DFT results

ScBC [P63/mmc, no. 194] / r²SCAN+rVV10 / heat of formation -0.69 eV/atom
Cu3PSe3S [Cm, no. 8] / r²SCAN+rVV10 / heat of formation -0.23 eV/atom
lithium strontium germanide (LiSr2Ge3) [Fmmm, no. 69] / r2SCAN / heat of formation -0.65 eV/atom
hafnium titanium oxide (Hf2TiO6) [C2/m, no. 12] / r²SCAN+U / heat of formation -3.60 eV/atom
TlCu7Sb8F48 [Fm-3m, no. 225] / r2SCAN / heat of formation -2.18 eV/atom
MnPd5Si [P4/mmm] / r2SCAN / heat of formation -0.54 eV/atom
silver magnesium aluminum oxide (AgMg8Al15O32) [R-3m, no. 166] / r2SCAN / heat of formation -3.09 eV/atom
In2SbP [P-4m2] / r²SCAN+rVV10 / heat of formation -0.23 eV/atom
cadmium zinc tungsten oxide (CdZn11W12O48) [C2, no. 5] / r²SCANh / heat of formation -2.12 eV/atom
rubidium oxide (RbO3) [P21, no. 4] / r2SCAN / heat of formation -0.66 eV/atom
UZrN2 [R-3m] / r²SCAN+rVV10 / heat of formation -1.84 eV/atom
strontium rhodium antimonide (Sr3Rh2Sb3) [Cmcm, no. 63] / r²SCAN+rVV10 / heat of formation -0.91 eV/atom